Simulation summary

compound & symmetry & case & method & strain energy [meV atom⁻¹] & σ_shear [GPa] \\
\hline
β-InSe & P63/mmc & +1.12% shear strain between [11-20] and [1-100] & PET-MAD-S 1.6+D3(BJ) (machine-learned potential) & 0.252 & 0.249 \\
Fe4ZrHf3 & P4/mmm & +3.38% shear deformation between [110] and [001] & PET-OMat-S (machine-learned potential) & 3.436 & 2.098 \\